compound	system	theory	remark	result
P in place of one Al atom 4.0 Å below the Al-terminated Al3Ti(110) surface	-	rev-vdW-DF2	-	z(P) − z(top atoms of clean surface) -3.99 Å; off-centre displacement of the phosphorus atom 0.02 Å; closest phosphorus–titanium contact distance 2.48 Å; closest phosphorus–aluminum contact distance 2.92 Å; Bader charge on P -1.49 e; largest host-lattice atomic displacement u_max 0.26 Å
P_Ti in TiSi(210) (Si/Ti-terminated, site depth 5.1 Å)	axes b < c < a, P relaxes off the site	rev-vdW-DF2	-	z(P) − z(top atoms of clean surface) -5.70 Å; off-centre displacement of the phosphorus atom 0.84 Å; closest phosphorus–silicon contact distance 2.27 Å; closest phosphorus–titanium contact distance 2.54 Å; Bader charge on P -1.07 e; largest host-lattice atomic displacement u_max 0.17 Å
Ni/Si-terminated NiSi(010) with one Ni atom 1.6 Å below the surface replaced by P	axes b < a < c, P relaxes off the site	rev-vdW-DF2	a host atom moved far off its site; metastable, as the impurity lies over 1 eV lower away from the site	z(P) − z(top atoms of clean surface) -0.35 Å; off-centre displacement of the phosphorus atom 1.45 Å; closest phosphorus–silicon contact distance 2.24 Å; closest phosphorus–nickel contact distance 2.25 Å; Bader charge on P -0.92 e; largest host-lattice atomic displacement u_max 1.22 Å
P in place of one N atom 0.8 Å below the N-terminated ε-TaN(10-11) surface	-	rev-vdW-DF2	-	z(P) − z(top atoms of clean surface) -0.17 Å; off-centre displacement of the phosphorus atom 0.67 Å; closest phosphorus–tantalum contact distance 2.41 Å; closest phosphorus–nitrogen contact distance 2.77 Å; Bader charge on P -1.13 e; largest host-lattice atomic displacement u_max 0.24 Å
P in place of one Ir atom 0.6 Å below the Si-terminated IrSi(011) surface	axes b < a < c, P relaxes off the site	rev-vdW-DF2	-	z(P) − z(top atoms of clean surface) 0.79 Å; off-centre displacement of the phosphorus atom 1.55 Å; closest phosphorus–silicon contact distance 2.33 Å; closest phosphorus–iridium contact distance 2.35 Å; Bader charge on P -0.55 e; largest host-lattice atomic displacement u_max 0.92 Å
P_Pd in Pd(111) (site depth 2.3 Å)	P relaxes off the site	rev-vdW-DF2	-	z(P) − z(top atoms of clean surface) -1.55 Å; off-centre displacement of the phosphorus atom 0.97 Å; closest phosphorus–palladium contact distance 2.28 Å; Bader charge on P 0.38 e; largest host-lattice atomic displacement u_max 0.39 Å
P_Ti in the outermost atomic layer of Ti(0001)	-	rev-vdW-DF2	magnetic, but relaxed without spin	z(P) − z(top atoms of clean surface) 0.02 Å; off-centre displacement of the phosphorus atom 0.03 Å; closest phosphorus–titanium contact distance 2.73 Å; Bader charge on P -1.63 e; largest host-lattice atomic displacement u_max 0.16 Å
single P impurity on a subsurface Ni site 5.2 Å deep in ferromagnetic Ni(100)	-	rev-vdW-DF2	-	z(P) − z(top atoms of clean surface) -5.20 Å; off-centre displacement of the phosphorus atom 0.00 Å; closest phosphorus–nickel contact distance 2.45 Å; Bader charge on P -0.24 e; change in the slab's magnetic moment -2.3 μB; largest host-lattice atomic displacement u_max 0.02 Å
P in place of one Si atom in the top plane of the Si-terminated hexagonal MoSi2(10-11) surface	-	rev-vdW-DF2	-	z(P) − z(top atoms of clean surface) -0.08 Å; off-centre displacement of the phosphorus atom 0.12 Å; closest phosphorus–silicon contact distance 2.32 Å; closest phosphorus–molybdenum contact distance 2.52 Å; Bader charge on P -0.71 e; largest host-lattice atomic displacement u_max 0.09 Å
δ-Ni2Si(100) slab in which one Si atom 0.6 Å below the Ni-terminated surface is replaced by P	axes b < a < c	rev-vdW-DF2	-	z(P) − z(top atoms of clean surface) -0.08 Å; off-centre displacement of the phosphorus atom 0.56 Å; closest phosphorus–nickel contact distance 2.18 Å; Bader charge on P -0.25 e; largest host-lattice atomic displacement u_max 0.23 Å
P-substituted Ti5Si3(0001) (one Si replaced in the terminating Si/Ti plane)	-	rev-vdW-DF2	-	z(P) − z(top atoms of clean surface) -0.07 Å; off-centre displacement of the phosphorus atom 0.09 Å; closest phosphorus–titanium contact distance 2.48 Å; Bader charge on P -1.52 e; largest host-lattice atomic displacement u_max 0.07 Å